Calculated properties

Q: What does r²SCAN+rVV10 give for MoOF4 adsorbed on pristine Ru(0001) (1.01 nm² periodic slab model) (remark: the adsorbed molecule has a nearly broken bond)?
A: The non-dissociative adsorption energy (negative if bound) is -2.47 eV.

Task: estimate the ωB97M-V//r²SCAN+rVV10 result for tetrakis(dimethylamido)hafnium adsorbed on a full inhibitor layer of methanesulfonic acid (bound by MeSO3H + NH2* → CH3SO3* + NH3; 3.4 per nm²) on amorphous Si3N4 with 4.3 NH2 and 4.3 NH per nm² (1.16 nm² cell) (remark: not checked against measurements; one patch of a glass that a learned potential made; the slab has a lower form).
Answer: non-dissociative adsorption energy (negative if bound) -0.95 eV